{"formula": "MnPd12Sb3", "sg": "P4/mmm", "xc": "DFT-r2SCAN", "N(E_F) including spin-orbit coupling [per eV per atom]": 0.29}
{"formula": "potassium beryllium fluoride (K2BeF4)", "sg": "#62", "xc": "DFT-r2SCAN", "main component V_zz of the EFG tensor at Be [×10²¹ V/m²]": 0.052, "Be-site field-gradient asymmetry parameter": 0.97, "magnitude of the Be quadrupole coupling constant [MHz]": 0.067, "highest ν_NQR(Be) [MHz]": 0.038}
{"formula": "Y-Pd-Zn compound Y3Pd2Zn9", "sg": "#71", "xc": "DFT-r2SCAN", "nearest-neighbour spacing d(Zn–Zn) [angstrom]": 2.49, "d_NN(Pd–Zn) [angstrom]": 2.60, "d_NN(Y–Zn) [angstrom]": 2.99}
{"formula": "magnesium platinum silicide (MgPtSi)", "sg": "#62", "xc": "DFT-r2SCAN", "V/N [A^3/atom]": 16.0}
{"formula": "yttrium actinium tungsten oxide (YAcWO6)", "sg": "#149", "xc": "DFT-HSE06", "theoretical electronic band gap [eV]": 4.69}
{"formula": "Zr-Rh-Al compound ZrRhAl", "sg": "#189", "xc": "DFT-r2SCAN", "unscreened Drude ħω_p [eV]": 3.42, "lowest bare plasma energy over all polarisations [eV]": 2.53, "ħω of the lowest plasmon [eV]": 16.72, "percentage of solar radiation absorbed by an opaque slab [%]": 44, "VLT (10 nm film) [%]": 17, "width of the energy range where the principal components of Re ε differ in sign [eV]": 0.00}
{"formula": "lithium copper titanium sulfide (Li2Cu2TiS4)", "sg": "#121", "xc": "DFT-r2SCAN", "V/N [A^3/atom]": 18.9}
{"formula": "Ti4Ir3", "sg": "P-1", "xc": "DFT-r2SCAN", "Ti 3d contribution to N(E_F) in states per eV per Ti atom": 0.66, "Ir 5d contribution to N(E_F) in states per eV per Ir atom": 0.22}
{"formula": "Ag-Zn-Al compound AgZn2Al2", "sg": "#166", "xc": "DFT-r2SCAN", "unscreened Drude ħω_p [eV]": 7.70, "lowest bare plasma energy over all polarisations [eV]": 7.53, "ħω of the lowest plasmon [eV]": 12.85, "localized surface plasmon resonance quality factor −ε_1/ε_2 at 633 nm": 1.6, "percentage of solar radiation absorbed by an opaque slab [%]": 16, "VLT (10 nm film) [%]": 11}
{"formula": "barium strontium bismuth nitride (BaSr2BiN)", "sg": "#123", "xc": "r2SCAN+rVV10", "main component V_zz of the EFG tensor at N [×10²¹ V/m²]": -1.82, "N-site field-gradient asymmetry parameter": 0.00, "magnitude of the N quadrupole coupling constant [MHz]": 0.898, "highest ν_NQR(N) [MHz]": 0.673}
{"formula": "thallium silver rhodium chloride (TlAg2RhCl8)", "sg": "#10", "xc": "r2SCAN+rVV10", "energy separation ΔE to the next valence band [eV]": 0.52}
{"formula": "Nd3AgSiS7", "sg": "P63", "xc": "DFT-r2SCAN", "avg. Bader charge (Ag) [e]": 0.24, "avg. Bader charge (Nd) [e]": 1.99, "avg. Bader charge (Si) [e]": 2.71, "avg. Bader charge (S) [e]": -1.27}
{"formula": "Cs6SI2Br2", "sg": "#12", "xc": "r2SCAN+rVV10", "Br 4p orbital occupancy per atom": 5.8, "normalized first moment of the occupied Br 4p projected density of states about the VBM [eV]": -2.63}
{"formula": "Mg-Au compound MgAu11", "sg": "#65", "xc": "DFT-r2SCAN", "average interband dielectric loss factor ε″ over the 800–2500 nm band": 23}
{"formula": "yttrium platinum germanide (YPt2Ge)", "sg": "#62", "xc": "DFT-r2SCAN", "N(E_F) including spin-orbit coupling [per eV per atom]": 0.32}
{"formula": "cobalt gold fluoride (CoAu2F8)", "sg": "#12", "xc": "r2SCAN+U+rVV10", "D(E_F) [per eV per atom]": 0.15}
{"formula": "rubidium thallium mercury chloride (RbTlHgCl6)", "sg": "#149", "xc": "r2SCAN+rVV10", "energy above hull (E_hull) [meV per atom]": 31, "cohesive energy E_c [eV per atom]": 2.53, "ρ [g/cm^3]": 4.12, "ΔE_f with SOC [eV per atom]": -1.201}
{"formula": "Y-Mn-Ru compound YMnRu", "sg": "#74", "xc": "DFT-r2SCAN", "reflectance (λ = 450 nm) [%]": 54, "reflectance (λ = 550 nm) [%]": 55, "reflectance (λ = 633 nm) [%]": 59, "reflectance (λ = 650 nm) [%]": 59}
{"formula": "Mg2RhGe2", "sg": "C2/m", "xc": "DFT-r2SCAN", "unscreened Drude ħω_p [eV]": 4.71, "lowest bare plasma energy over all polarisations [eV]": 3.52, "ħω of the lowest plasmon [eV]": 16.09, "localized surface plasmon resonance quality factor −ε_1/ε_2 at 633 nm": 0.03, "percentage of solar radiation absorbed by an opaque slab [%]": 42, "VLT (10 nm film) [%]": 30}
{"formula": "Ba-Mg-Ag-Zn compound Ba2MgAg3Zn4", "sg": "#115", "xc": "DFT-r2SCAN", "plasma energy [eV]": 4.51, "v_F,rms [×10⁵ m/s]": 6.14, "ρλ [×10⁻¹⁶ Ω m²]": 15.9, "lowest plasma frequency ω_p [eV]": 3.42, "maximum plasma frequency [eV]": 4.97, "product of bulk resistivity and mean free path (ρ_0λ) along the optimal axis [×10⁻¹⁶ Ω m²]": 13.2}
{"formula": "CH7N9", "sg": "#14", "xc": "r2SCAN+rVV10", "C 2p orbital occupancy per atom": 1.8, "normalized first moment of the occupied C 2p projected density of states about the VBM [eV]": -6.00, "H 1s orbital occupancy per atom": 0.5, "normalized first moment of the occupied H 1s projected density of states about the VBM [eV]": -7.17, "N 2p orbital occupancy per atom": 3.6, "normalized first moment of the occupied N 2p projected density of states about the VBM [eV]": -4.31}
{"formula": "Sr2RhIrSn4", "sg": "Amm2", "xc": "DFT-r2SCAN", "Rh 4d orbital occupancy per atom": 8.6, "centroid of the occupied Rh 4d PDOS (E_F = 0) [eV]": -2.37, "Ir 5d orbital occupancy per atom": 8.3, "centroid of the occupied Ir 5d PDOS (E_F = 0) [eV]": -2.54, "Sn 5s orbital occupancy per atom": 1.5, "centroid of the occupied Sn 5s PDOS (E_F = 0) [eV]": -7.52}
{"formula": "AgBC4N4", "sg": "#215", "xc": "DFT-r2SCAN", "single-crystal elastic constant C11 [GPa]": 38.7, "single-crystal elastic constant C12 [GPa]": 35.4, "single-crystal elastic constant C44 [GPa]": 4.8}
{"formula": "LuMo6S8", "sg": "R-3", "xc": "DFT-r2SCAN", "d_NN(Mo–S) [angstrom]": 2.41, "d_NN(Lu–S) [angstrom]": 2.64}
{"formula": "lithium indium selenide (LiInSe2)", "sg": "#166", "xc": "DFT-r2SCAN", "avg. Bader charge (Li) [e]": 0.91, "avg. Bader charge (In) [e]": 1.28, "avg. Bader charge (Se) [e]": -1.09}
{"formula": "francium copper nickel fluoride (FrCuNiF6)", "sg": "#74", "xc": "r2SCAN+U", "Bader volume averaged over Fr sites [Å3]": 38.8, "Bader volume averaged over Cu sites [Å3]": 7.1, "Bader volume averaged over Ni sites [Å3]": 8.3, "Bader volume averaged over F sites [Å3]": 13.3}
{"formula": "hafnium niobium germanide (HfNb2Ge2)", "sg": "#127", "xc": "DFT-r2SCAN", "theoretical electronic band gap [eV]": 0.00}
{"formula": "Sr2Cu3Al6", "sg": "P-62m", "xc": "DFT-r2SCAN", "absorptive part of the interband relative permittivity at 3 eV": 13, "absorptive part of the interband relative permittivity at 5 eV": 4.0}
{"formula": "La-Mg-In compound La2MgIn", "sg": "#47", "xc": "DFT-r2SCAN", "avg. Bader charge (La) [e]": 0.90, "avg. Bader charge (Mg) [e]": -0.31, "avg. Bader charge (In) [e]": -1.49}
{"formula": "Nb5Pd4Pt", "sg": "P4/mmm", "xc": "DFT-r2SCAN", "Nb 4d orbital occupancy per atom": 4.2, "centroid of the occupied Nb 4d PDOS (E_F = 0) [eV]": -2.27, "Pd 4d orbital occupancy per atom": 9.1, "centroid of the occupied Pd 4d PDOS (E_F = 0) [eV]": -3.72, "Pt 5d orbital occupancy per atom": 8.8, "centroid of the occupied Pt 5d PDOS (E_F = 0) [eV]": -4.23}
{"formula": "cesium palladium hydride (CsPdH2)", "sg": "#63", "xc": "DFT-HSE06", "theoretical electronic band gap [eV]": 0.00}
{"formula": "BaYAuSe2S", "sg": "Cmcm", "xc": "r2SCAN+rVV10", "d_NN(Au–S) [angstrom]": 2.55, "d_NN(Au–Se) [angstrom]": 2.59, "d_NN(Y–S) [angstrom]": 2.80, "d_NN(Ba–S) [angstrom]": 3.14}